DFT results

compound	symmetry	case	functional	remark	result
H-adsorbed Pt(111) (θ = 1.2 H/nm², initially adsorbate-free surface)	-	reaction H(g) → H(surface), simulation cell with a 0.80 nm² cross-section parallel to the surface	RPBE//r2SCAN+rVV10	r2SCAN+rVV10 missed its lab check; r2SCAN+rVV10's magnetism here may be an artefact	integral reaction energy at this coverage, averaged from zero coverage -2.69 eV
2-atom Mo cluster supported on α-cristobalite SiO$_2$(101) with a single-silanol density of 4.9 nm⁻²	-	lowest-energy structure found, unreacted with the surface	HSE06+D3(BJ)//r2SCAN+rVV10	the same calculation in r2SCAN+rVV10 missed its lab check; rests on an intact structure that is metastable against reacting with the surface	per-atom atomization energy of the supported cluster, to free atoms and the bare surface 1.75 eV
BaPtSi3	I4mm	r2SCAN structure	HSE06 + Boltzmann transport with a constant relaxation time	the same calculation in r2SCAN missed its lab check on Hall coefficients for a constant mean free path	ordinary Hall coefficient for B ∥ a and ω$_{cτ}$ ≪ 1 at 295 K (R$_H$ < 0 for electrons) 2.31 ×10⁻¹⁰ m³/C; low-field ordinary R$_H$ (295 K, H ∥ c) 4.82 ×10⁻¹⁰ m³/C; orientationally averaged weak-field ordinary Hall coefficient at 295 K 3.15 ×10⁻¹⁰ m³/C
amorphous In-Ga-Zn-O (In:Ga:Zn = 1:1:4)	-	O atom (bonded to 1 In, 1 Ga and 1 Zn; 3.66 Å from the defect) at an O vacancy holding two H (charge +2; as one H on metal and a hydroxyl; the missing O was bonded to 2 Ga and 1 Zn; nearest metals Ga at 1.8 Å, Zn at 1.9 Å, Ga at 2.0 Å, Ga at 3.2 Å and Ga at 3.4 Å)	r²SCAN	such values missed their lab check; a learned potential made the glass	oxygen-17 quadrupolar coupling C_Q -4.41 MHz; quadrupolar asymmetry parameter η$_Q$ 0.84
the reaction SiH2CH3* → SiHCH3* + H* on Si-terminated TaSi2(10-12)	-	-	rev-vdW-DF2	this method missed its lab check; further bonds break past the saddle	E$_{TS}$ − E$_{IS}$, with the adsorbed reactant as initial state 0.06 eV
gas-phase reaction GaCl2(NHMe) → GaCl2 + NHMe	-	-	a collision-limit estimate on PBE0-D3(BJ)	not checked against measurements	log10(k∞,max/s⁻¹) at 200 °C -16.1; log10(k∞,max/s⁻¹) at 300 °C -10.0; log10(k∞,max/s⁻¹) at 400 °C -5.7
gas-phase ligand exchange Rh(hfac)(CO)2 + Al(CH3)3 → Rh(CH3)(CO)2 + Al(hfac)(CH3)2	-	hfac: hexafluoroacetylacetonate	ωB97X-D3(BJ)	-	length of the new rhodium–carbon bond in the first reaction product 2.04 Å; Mayer's bond order for the new rhodium-carbon bond in the first-listed product 0.86; Hirshfeld charge q(Rh) in the first product 0.23 e; length of the newly formed Al–O bond in the second product 1.88 Å; BO_Mayer(Al–O) of the new bond in product 2 1.23; Hirshfeld atomic charge of Al in the second reaction product 0.52 e
interstitial O atom beneath the W(110) surface	-	most stable subsurface site at depths of 2.15 to 4.3 Å, 1.8 O per nm²	rev-vdW-DF2	this method missed its lab check on pure metals	absorption energy (μ_O = E(H$_2$O) − E(H$_2$), gas-phase references, exothermic negative) 2.83 eV; relative energy (on-surface oxygen taken as zero) 4.78 eV